DFT results

amorphous Si3N4 with 4.3 NH2 and 4.3 NH per nm², carrying the product of N-H* + Ru(EtCp)(dmpd) → N-Ru(EtCp)* + Hdmpd, reaction Ru(EtCp)* + H2 → RuH(EtCp)* + H* (with that H on an atom that held the fragment), A = 1.16 nm² per cell by ωB97M-V//r2SCAN+rVV10 (remark: not checked against measurements; a higher saddle may lie on the way; an unconfirmed saddle; includes a rearrangement of the surface; its edge-sharing tetrahedra may be unusually reactive; one patch of a glass that a learned potential made; the precursor's own reaction is doubtful; the reference surface relaxed to a lower form; the slab has a lower form) → activation barrier (from the adsorbed state) 0.87 eV
hydroxylated m-ZrO2(-111) with 4.5 × 10¹⁴ bridging OH/cm², reaction Hf(NO3)4 → Hf(NO3)3* + NO3*, A = 1.33 nm² per cell by optB88-vdW//r2SCAN+rVV10 (remark: r2SCAN+rVV10 missed its lab check on barriers; a higher saddle may lie on the way; includes a rearrangement of the surface; the adsorbed molecule has a nearly broken bond) → activation barrier (from the adsorbed state) 0.77 eV
amorphous SiO2 with 4.1 OH per 100 Å² of surface, reaction O-H* + BCl3 → O-BCl2* + HCl, A = 1.45 nm² per cell by ωB97M-V//r2SCAN+rVV10 (remark: r2SCAN+rVV10 missed its lab check on barriers; one patch of a glass that a learned potential made; the slab has a lower form) → activation barrier (from the adsorbed state) 0.37 eV, transition-state energy (relative to the separated reactants) -0.43 eV
fluorinated α-Al2O3 (0001) surface with an F coverage of 10.2 nm⁻², ligand transfer F* + SiCl2(CH3)2 → Cl* + SiFCl(CH3)2, which hands Cl to a top Al atom (originally bonded to 2 O and 2 F), surface area of 1.37 nm² per cell by HSE06-D3(BJ)//r2SCAN+rVV10 (remark: r2SCAN+rVV10 missed its lab check on barriers; the starting site has a lower form) → activation barrier (from the adsorbed state) 0.53 eV, transition-state energy (relative to the separated reactants) -0.18 eV, reverse barrier (from the adsorbed products) 0.57 eV, overall barrier (largest rise from any state to a later one, desorption included) 0.53 eV
Si0.5Ge0.5(100)-2×1 capped with one Cl per dimer atom, etch step (*Ge)(*GeCl)(*Si)SiCl + Cl2(g) → (*Ge)(*Si)SiCl2 + *GeCl2 (Cl2 breaking the Si-Ge dimer bond), surface area of 1.22 nm² per cell by r2SCAN+rVV10 (remark: this method missed its lab check on barriers; a lower path may exist; one random arrangement of the alloy) → activation barrier (from the adsorbed state) 1.17 eV, transition-state energy (relative to the separated reactants) 0.96 eV, reverse barrier 2.72 eV, overall barrier (largest rise from any state to a later one) 1.17 eV
InF3(01-12) surface, ligand transfer F* + AlCl(CH3)2 → CH3* + AlFCl(CH3), which hands CH3 to a top In atom (originally bonded to 6 F), surface area of 1.17 nm² per cell by RPBE//r2SCAN+rVV10 (remark: r2SCAN+rVV10 missed its lab check on barriers) → activation barrier (from the adsorbed state) 0.68 eV, transition-state energy (relative to the separated reactants) -0.52 eV, reverse barrier (from the adsorbed products) 0.37 eV, overall barrier (largest rise from any state to a later one, desorption included) 0.72 eV
chlorinated monoclinic HfO2(-111) holding 2.3 terminal Cl atoms and 6.9 bridging Cl atoms per nm², etch step *HfCl2 + *O + HF(g) + H2O(g) → *HfCl2-F + *O-H + H2O(g) (HF splitting its H-F bond over HfCl2 and O, with H2O as the proton's relay), at a site where one Hf atom starts bonded to O at 1.98, O at 2.03, O at 2.06, O at 2.17, O at 2.31, Cl at 2.42, Cl at 2.73 Å, 1.31 nm² cell by rev-vdW-DF2//r2SCAN+rVV10 (remark: not checked against measurements; a barrierless path may exist; a higher saddle may lie on the way; includes the strain of a crowded layer) → activation barrier (from the adsorbed state) 1.23 eV, transition-state energy (relative to the separated reactants) 0.44 eV, reverse barrier (from the adsorbed products) 0.03 eV
Rh(111) at a terrace loading of 4.0 Cl/nm², etch step *RhCl + *Cl → RhCl2(g) (the Rh is an adatom, and takes Cl from the terrace), surface area of 0.99 nm² per cell by r2SCAN+rVV10 (remark: not checked against measurements; a higher saddle may lie on the way; r2SCAN+rVV10's magnetism here may be an artefact) → activation barrier 0.05 eV, reverse barrier (from the adsorbed products) 0.31 eV
P2O5-SiO2 glass with an atomic ratio Si:P of 8:1 (model composition Si32P4O74), reaction P-O + HF → P-F + H-O of one molecule with one P-O bond, one scissile bond of 1.58 Å selected for a low-lying transition state, with 4 O around the target P and 2 P around the leaving O, whose other bond is at 132° to it by r2SCAN+rVV10 (remark: barely checked against measurements; the glass is a bond-switching model; other bonds change too; probably about 0.2 eV too low, to judge by coupled cluster on molecules; the highest of 3 saddles; the molecule is no longer intact at the start; the H passes by way of another atom; a higher saddle may lie on the way) → activation barrier (from the molecule's lowest state beside the bond) 0.76 eV
H/GaN(0001), reaction H* + H* → H2(g) (recombinative desorption) at two neighbouring top atoms (Sc-H and Ga-H), θ(H) = 3/4, in-plane cell area 1.05 nm² by HSE06-D3(BJ)//r2SCAN+rVV10 (remark: r2SCAN+rVV10 missed its lab check on barriers) → activation barrier 1.17 eV, reverse barrier (from the adsorbed products) 0.24 eV, overall barrier (largest rise from any state to a later one, desorption included) 1.23 eV
H-terminated Si(001)-(2×1) apart from the reaction site, with one As atom in the nearest equivalent top-layer site not bonded to the reaction site, reaction SiH2Cl2(g) → SiH2Cl* + Cl* (dissociative adsorption) at the two atoms of one dimer (bare Si and bare Si), hydrogen-free arsenic atom, 2.36 nm² lateral cell by RPBE//r2SCAN+rVV10 (remark: r2SCAN+rVV10 missed its lab check on barriers) → activation barrier (from the adsorbed state) 0.09 eV, transition-state energy (relative to the separated reactants) 0.18 eV, reverse barrier 1.86 eV, overall barrier (largest rise from any state to a later one) 0.18 eV
Si(100)-(2×1), with one NH2 and one H on each dimer, and every NH2 on the same side of the row, reaction aniline → NHPh* + H* (by N-H scission, opening one of the surface's Si-Si bonds), 1.18 nm² cell by rev-vdW-DF2//r2SCAN+rVV10 (remark: r2SCAN+rVV10 missed its lab check on barriers; the saddle covers only part of the step) → activation barrier (from the adsorbed state) 1.17 eV, transition-state energy (relative to the separated reactants) 0.54 eV
bare Ru(0001), reaction MeSH → SMe* + H* (by S-H scission; MeSH = methanethiol), 1.01 nm² cell by optB88-vdW//r2SCAN+rVV10 (remark: r2SCAN+rVV10 missed its lab check on barriers) → activation barrier (from the adsorbed state) 0.22 eV, transition-state energy (relative to the separated reactants) -1.25 eV
bare Ge(001)-(2×1) surface, biaxial strain +1.5%, reaction Si2H6(g) → Si2H5* + H* (dissociative adsorption) at the two atoms of one dimer (bare Ge and bare Ge), A = 2.64 nm² per surface cell by rev-vdW-DF2//r2SCAN+rVV10 (remark: r2SCAN+rVV10 missed its lab check on barriers) → activation barrier (from the adsorbed state) 0.55 eV, transition-state energy (relative to the separated reactants) 0.11 eV, reverse barrier 1.52 eV, overall barrier (largest rise from any state to a later one) 0.55 eV
otherwise H-covered 4H-SiC(000-1) with bilayer steps, reaction SiH2(g) → SiH2* (addition to dangling bonds; the Si atom bridges the two sites) at two neighbouring atoms of a step's edge (bare Si and bare Si), 2.62 nm² cell by HSE06-D3(BJ)//r2SCAN+rVV10 (remark: r2SCAN+rVV10 missed its lab check on barriers; a spin crossing wasn't calculated; the saddle may be that of another motion) → activation barrier (from the adsorbed state) 0.02 eV, reverse barrier 1.63 eV
F/H-terminated AlN(10-10) (one F per surface Al, one H per surface N), etch step *NH + HBr(g) → Br (on 1 Al) + *NH-H (HBr splitting its H-Br bond), simulation cell of 0.93 nm² by HSE06-D3(BJ)//r2SCAN+rVV10 (remark: not checked against measurements) → activation barrier (from the adsorbed state) 2.27 eV, transition-state energy (relative to the separated reactants) 1.81 eV, reverse barrier 0.25 eV, overall barrier (largest rise from any state to a later one) 2.27 eV
InN(0001) with H background coverage around the reaction site, reaction NH2* + H* → NH* + H2(g) (elimination from an adsorbed fragment; the group's H leaves with the other site's H) at two neighbouring top atoms (In-NH2 and In-H), θ(H) = 3/4, in-plane cell area 1.30 nm² by HSE06-D3(BJ)//r2SCAN+rVV10 (remark: not checked against measurements; the surface rearranged as it relaxed) → activation barrier 1.91 eV, reverse barrier (from the adsorbed products) 0.63 eV
clean W(110), reaction SiMe2(nBu)(NMe2) → SiMe2(nBu)* + NMe2* (SiMe2(nBu)(NMe2) = butyl(dimethylamino)dimethylsilane), A = 1.13 nm² per cell by r2SCAN+rVV10 (remark: this method missed its lab check on barriers; a lower path may exist; crowded by its periodic images) → activation barrier (from the adsorbed state) 0.54 eV, transition-state energy (relative to the separated reactants) -1.18 eV
bare InAs(110), etch step HBr(g) → Br (on 1 In) + H (on 1 As) (HBr splitting its H-Br bond, starting over In and As), 1.57 nm² cell by ωB97M-V//r2SCAN+rVV10 (remark: not checked against measurements) → activation barrier (from the adsorbed state) 0.48 eV, transition-state energy (relative to the separated reactants) 0.07 eV, reverse barrier 1.54 eV, overall barrier (largest rise from any state to a later one) 0.48 eV
clean (100)-oriented TiN surface, reaction RuCp2 → C10H9Ru* + H* (by C-H scission, on the surface's metal atoms; RuCp2 = bis(cyclopentadienyl)ruthenium) at a full inhibitor layer of 3-hexyne (bound by hexyne → C6H9* + ½ H2; 2.8 per nm²), A = 1.78 nm² per cell by rev-vdW-DF2//r2SCAN+rVV10 (remark: not checked against measurements; a higher saddle may lie on the way; an unconfirmed saddle; its electronic state is in doubt) → activation barrier (from the adsorbed state) 2.99 eV
HfF4(100) surface, ligand transfer F* + AlCl(CH3)2 → CH3* + AlFCl(CH3), which hands CH3 to a top Hf atom (originally bonded to 6 F), surface area of 1.52 nm² per cell by HSE06-D3(BJ)//r2SCAN+rVV10 (remark: r2SCAN+rVV10 missed its lab check on barriers; a higher saddle may lie on the way; a lower path may exist; the barrier may be largely the molecule's release from another site) → activation barrier (from the adsorbed state) 1.28 eV, transition-state energy (relative to the separated reactants) -0.46 eV, reverse barrier (from the adsorbed products) 1.00 eV, overall barrier (largest rise from any state to a later one, desorption included) 2.06 eV
clean C54-TiSi2(001), reaction Hf(NEtMe)4 → C12H31HfN4* + H* (by C-H scission, with further changes of bonds; Hf(NEtMe)4 = tetrakis(ethylmethylamido)hafnium), A = 1.57 nm² per cell by rev-vdW-DF2//r2SCAN+rVV10 (remark: r2SCAN+rVV10 missed its lab check on barriers; includes a rearrangement of the surface; other bonds change too; the slab has a lower form) → activation barrier (from the adsorbed state) 1.08 eV
amorphous Ta2O5 with 4.7 OH per 100 Å² of surface, reaction HfCp(OMe)3 → HfC8H14O3(H)* (in which the surface's O-H bond parts, with what it took from the surface in brackets; HfCp(OMe)3 = (cyclopentadienyl)trimethoxohafnium), A = 1.27 nm² per cell by HSE06-D3(BJ)//r2SCAN+rVV10 (remark: r2SCAN+rVV10 missed its lab check on barriers; from a constrained structure, not a true saddle; includes a rearrangement of the surface; one patch of a glass that a learned potential made; the slab has a lower form) → activation barrier (from the adsorbed state) 0.07 eV